First-principles data

## tetragonal Li₃Pt₂Bi₂ in #122
r²SCAN+rVV10, from the optical spectrum results
plasma frequency of the Drude term: 4.50 eV

## hexagonal SrAlSi in #187
r²SCAN, from the optical spectrum results
plasma frequency of the Drude term: 4.00 eV